{"compound": "CH3C(O)NCH adsorbed on Ni(111)", "method": "rev-vdW-DF2", "d(C–O) in the adsorbate [angstrom]": 1.25}
{"compound": "MoCp(CO)(NO) adsorbed on Mo(110) precovered with 11.4 O per nm²", "system": "in-plane cell area 1.75 nm²", "method": "rev-vdW-DF2", "remark": "the layer rearranges into a higher form than its reference, and a lower one may exist; the layer has a lower arrangement that the search missed", "d(C–O) in the adsorbate [angstrom]": 1.26, "d(Mo–N) in the adsorbate [angstrom]": 2.10, "d(N–O) in the adsorbate [angstrom]": 1.41}